First-principles data

r²SCAN+rVV10 predicts that the (100) surface of Al6Sb4Te3 (space group Imm2) has a surface energy σ of 0.6 J/m^2.
r²SCAN+rVV10 predicts that γ-glycine (C$_2$H$_5$O$_2$N) has a net spin moment of 0.0 μ_B/atom.
r2SCAN meta-GGA gives TiMgSc$_2$B$_4$N$_2$ (space group R3m) an atomic volume of 10 Å³ per atom.
HSE06 hybrid DFT gives GaMnBiO$_5$ (space group Pbam) (temperature: 300) a four-phonon scattering fraction for heat-carrying phonons at 300 K (BTE, HSE06) of 11.7 % and a phonon mean free path at which the normalized cumulative κ$_L$ reaches 0.5 (BTE with HSE06, T = 300 K) of 25.9 nm.
r2SCAN meta-GGA predicts that Ru$_3$Y$_2$Ge (space group R$\bar{3}$m) has a bulk modulus K of 148 GPa.
r2SCAN meta-GGA gives LaSbSiO6 (space group P6322) (temperature: 300) a c-axis lattice thermal conductivity at 300 K from the Boltzmann transport equation with r2SCAN of 10.28 W/mK.
r²SCAN+U, with HSE06's ε∞ gives Ti5O9 (space group P-1) a static dielectric constant ε$_0$ of 31.
HSE06 hybrid DFT gives Be$_4$ZnTe$_5$ (space group I$\bar{4}$) a calculated band-gap energy of 2.8 eV.
r²SCAN+rVV10 gives ordered Mg$_{0.5}$Hg$_{0.25}$Zn$_{0.25}$Se (space group I$\bar{4}$2m) a bulk modulus K of 55 GPa.
r2SCAN meta-GGA gives Al$_7$MgO (space group P4/nmm) a minimum plasma energy ħω_p over all directions of 0.66 eV, a plasma frequency maximized over polarization directions of 10.53 eV, a plasma frequency along the a axis of 10.53 eV, a plasma energy along the b direction of 10.53 eV, an unscreened plasma frequency along c of 0.66 eV and a root mean square Fermi velocity of 12.47 10⁵ m/s.
r2SCAN meta-GGA gives the (01$\bar{1}$) face of MoZnO$_4$ (space group P$\bar{1}$) an ionisation energy of 7.5 eV.
Boltzmann equation in PET-MAD, on a structure that the potential relaxed and DFT didn't predicts that BeLi$_2$SiS$_4$ (space group P$\bar{4}$2c) (temperature: 300) has a relative coherence contribution to the lattice thermal conductivity at 300 K (BTE, machine-learned potential) of 1.52 %, a 4ph share of the total scattering rate of heat-carrying phonons at 300 K (phonon BTE with an ML potential) of 7.1 %, a Λ$_{50}$ at 300 K (phonon BTE, MLIP) of 87.0 nm, an aa component of the lattice thermal conductivity tensor at 300 K (phonon Boltzmann equation, ML interatomic potential) of 15.65 W/mK, a κ$_{lat}$ along the b axis at 300 K from the phonon Boltzmann equation with a machine-learned potential of 15.65 W/mK and a c-axis κ$_{lat}$ at 300 K from Boltzmann transport with a machine-learned force field of 16.57 W/mK.